First-principles data

transition-state theory on r2SCAN+rVV10 predicts that the reaction [C4H9S]* + Mo(PhEt)2 → [C4H9S]Mo(PhEt)* + PhEt (Mo(PhEt)2 = bis(ethylbenzene)molybdenum) at a full inhibitor layer of butanethiol (bound by BuSH → C4H9S* + ½ H2; 6.1 per nm²) on bare W(110) (1.48 nm² cell, gas at 10 Pa) (remark: not checked against measurements; a structure isn't fully relaxed; from a constrained structure, not a true saddle; its electronic state is in doubt; the final products' energy is unknown; with estimated vibrations) has a log10(r<sub>net</sub> / s⁻¹) per site at 150 °C, competing reactions neglected of -109.7, a log10(r<sub>net</sub> / s⁻¹) per site at 250 °C, competing reactions neglected of -89.4 and a log10(r<sub>net</sub> / s⁻¹) per site at 350 °C, competing reactions neglected of -75.5. transition-state theory on optB88-vdW//r2SCAN+rVV10 gives the reaction C5H13O2Si* + H2 → C5H14O2Si + H* at a full inhibitor layer of trimethoxy(propyl)silane (bound by Si(nPr)(OMe)3 + H* → SiC5H13O2* + CH4O; 1.8 per nm²) on TiN(111), with a full layer of O in the places of the next N, and H on one O in three (1.62 nm² cell, gas at 10 Pa) (remark: r2SCAN+rVV10 missed its lab check on layers' densities and losses; a lower path may exist; with estimated vibrations) a log10(r<sub>net</sub> / s⁻¹) per site at 150 °C, competing reactions neglected of -31.2, a log10(r<sub>net</sub> / s⁻¹) per site at 250 °C, competing reactions neglected of -24.7, a log10(r<sub>net</sub> / s⁻¹) per site at 350 °C, competing reactions neglected of -20.3 and a log10(r<sub>net</sub> / s⁻¹) per site at 450 °C, competing reactions neglected of -17.1. transition-state theory on r2SCAN+rVV10 gives the reaction Hf(OtBu)4 → C16H35HfO4* + H* (by C-H scission, on the surface's metal atoms; Hf(OtBu)4 = tetrakis(tert-butoxo)hafnium) on Ru(0001) with a (2×2) overlayer of 0.25 ML O in hcp hollow sites (cell footprint 1.76 nm², gas pressure set to 10 Pa) (remark: this method missed its lab check on sticking probabilities; assumes that the H is carried off; includes a rearrangement of the surface; other bonds change too; with estimated vibrations) a log10(r<sub>net</sub> / s⁻¹) per site at 150 °C, competing reactions neglected of 4.1, a log10(r<sub>net</sub> / s⁻¹) per site at 250 °C, competing reactions neglected of 4.0, a log10(r<sub>net</sub> / s⁻¹) per site at 350 °C, competing reactions neglected of 4.0 and a log10(r<sub>net</sub> / s⁻¹) per site at 450 °C, competing reactions neglected of 3.9. transition-state theory on HSE06-D3(BJ)//r2SCAN+rVV10 gives the reaction O-H* + InMe3 → O-InMe2* + CH4 (InMe3 = trimethylindium) at a full inhibitor layer of aniline (bound by aniline + OH* → C6H6N* + H2O; 4.5 per nm²) on a-Al<sub>2</sub>O<sub>3</sub> (7.2 OH/nm²) (cell footprint 1.11 nm², gas pressure set to 10 Pa) (remark: not checked against measurements; one patch of a glass that a learned potential made; the slab has a lower form; with estimated vibrations) a log10(r<sub>net</sub> / s⁻¹) per site at 150 °C, competing reactions neglected of -15.7, a log10(r<sub>net</sub> / s⁻¹) per site at 250 °C, competing reactions neglected of -13.4 and a log10(r<sub>net</sub> / s⁻¹) per site at 350 °C, competing reactions neglected of -11.7. transition-state theory on rev-vdW-DF2//r2SCAN+rVV10 predicts that the reaction Ru(EtCp)2 → C14H17Ru* + H* (by C-H scission, on the surface's metal atoms; Ru(EtCp)2 = bis(ethylcyclopentadienyl)ruthenium) on (2×1)-O/Mo(110) with 1/2 ML of O at 3-fold sites (cell footprint 1.12 nm², gas pressure set to 10 Pa) (remark: this method missed its lab check on sticking probabilities; assumes that the H is carried off) has a log10(r<sub>net</sub> / s⁻¹) per site at 150 °C, competing reactions neglected of 2.6, a log10(r<sub>net</sub> / s⁻¹) per site at 250 °C, competing reactions neglected of 1.9, a log10(r<sub>net</sub> / s⁻¹) per site at 350 °C, competing reactions neglected of 1.5 and a log10(r<sub>net</sub> / s⁻¹) per site at 450 °C, competing reactions neglected of 1.2. transition-state theory on HSE06-D3(BJ)//r2SCAN+rVV10 predicts that the reaction Ru(tmm)(CO)3 → Ru(tmm)(CO)2* + CO (Ru(tmm)(CO)3 = tricarbonyl(trimethylenemethane)ruthenium) at a full inhibitor layer of phenylphosphonic acid (bound by PhPO3H2 + OH* → PC6H6O3* + H2O; 3.4 per nm²) on a-SiO<sub>2</sub> (4.1 OH/nm²) (cell footprint 1.45 nm², gas pressure set to 10 Pa) (remark: not checked against measurements; from a constrained structure, not a true saddle; one patch of a glass that a learned potential made; the final products' energy is unknown; the slab has a lower form; with estimated vibrations) has a log10(r<sub>net</sub> / s⁻¹) per site at 150 °C, competing reactions neglected of -72.7, a log10(r<sub>net</sub> / s⁻¹) per site at 250 °C, competing reactions neglected of -59.1 and a log10(r<sub>net</sub> / s⁻¹) per site at 350 °C, competing reactions neglected of -49.9. transition-state theory on rev-vdW-DF2//r2SCAN+rVV10 predicts that the reaction HfCl4 → HfCl4 (which only trades Cl with the surface, and is left with no bond to it) on Cu(100) carrying one Cl per two surface atoms in fourfold hollows, c(2×2) ordered (cell footprint 1.01 nm², gas pressure set to 10 Pa) (remark: this method missed its lab check on sticking probabilities; a product has no bond to the surface, and might desorb; the product can fall back, so it assumes a further step that takes 1 s) has a log10(r<sub>net</sub> / s⁻¹) per site at 150 °C, competing reactions neglected of -10.5, a log10(r<sub>net</sub> / s⁻¹) per site at 250 °C, competing reactions neglected of -9.6, a log10(r<sub>net</sub> / s⁻¹) per site at 350 °C, competing reactions neglected of -9.9 and a log10(r<sub>net</sub> / s⁻¹) per site at 450 °C, competing reactions neglected of -10.2. transition-state theory on optB88-vdW//r2SCAN+rVV10 gives the reaction O-H* + MoCp2H2 → O-MoH2(C5H5)* + CpH (MoCp2H2 = bis(cyclopentadienyl)dihydridomolybdenum) on a-HfO<sub>2</sub> (6.7 OH/nm²) (cell footprint 1.19 nm², gas pressure set to 10 Pa) (remark: r2SCAN+rVV10 missed its lab check on sticking probabilities; an upper limit; one patch of a glass that a learned potential made) a log10(r<sub>net</sub> / s⁻¹) per site at 150 °C, competing reactions neglected of -10.3, a log10(r<sub>net</sub> / s⁻¹) per site at 250 °C, competing reactions neglected of -6.8, a log10(r<sub>net</sub> / s⁻¹) per site at 350 °C, competing reactions neglected of -5.8 and a log10(r<sub>net</sub> / s⁻¹) per site at 450 °C, competing reactions neglected of -5.2. transition-state theory on optB88-vdW//r2SCAN+rVV10 gives the reaction O-H* + RuCp2 → O-Ru(C5H5)* + CpH (RuCp2 = bis(cyclopentadienyl)ruthenium) on hydroxylated wurtzite ZnO(0001), with 5.6 bridging OH per nm² (1.08 nm² cell, gas at 10 Pa) (remark: r2SCAN+rVV10 missed its lab check on sticking probabilities; the polar slab has an unscreened field) a log10(r<sub>net</sub> / s⁻¹) per site at 150 °C, competing reactions neglected of -10.8, a log10(r<sub>net</sub> / s⁻¹) per site at 250 °C, competing reactions neglected of -8.8, a log10(r<sub>net</sub> / s⁻¹) per site at 350 °C, competing reactions neglected of -7.5 and a log10(r<sub>net</sub> / s⁻¹) per site at 450 °C, competing reactions neglected of -6.5. transition-state theory on r2SCAN+rVV10 gives the reaction N-H* + HfCl4 → N-HfCl3* + HCl at a full inhibitor layer of octylphosphonic acid (bound by OctPO3H2 + NH2* → PC8H18O3* + NH3; 4.3 per nm²) on amorphous Si3N4 with 4.3 NH2 and 4.3 NH per nm² (1.16 nm² cell, gas at 10 Pa) (remark: not checked against measurements; from a constrained structure, not a true saddle; its edge-sharing tetrahedra may be unusually reactive; one patch of a glass that a learned potential made; the final products' energy is unknown; the slab has a lower form; with estimated vibrations) a log10(r<sub>net</sub> / s⁻¹) per site at 150 °C, competing reactions neglected of -40.1, a log10(r<sub>net</sub> / s⁻¹) per site at 250 °C, competing reactions neglected of -32.8 and a log10(r<sub>net</sub> / s⁻¹) per site at 350 °C, competing reactions neglected of -27.8. transition-state theory on optB88-vdW//r2SCAN+rVV10 gives the reaction Ru(tmm)(CO)3 → C7H5O3Ru* + H* (by C-H scission; Ru(tmm)(CO)3 = tricarbonyl(trimethylenemethane)ruthenium) at a full inhibitor layer of pyridine (bound by pyridine → C5H4N* + ½ H2; 4.2 per nm²) on bare platinum(111) (cell footprint 1.67 nm², gas pressure set to 10 Pa) (remark: not checked against measurements; assumes that the H is carried off; the inhibitors move aside, over an unknown barrier; with estimated vibrations) a log10(r<sub>net</sub> / s⁻¹) per site at 150 °C, competing reactions neglected of -18.8, a log10(r<sub>net</sub> / s⁻¹) per site at 250 °C, competing reactions neglected of -15.6 and a log10(r<sub>net</sub> / s⁻¹) per site at 350 °C, competing reactions neglected of -13.4.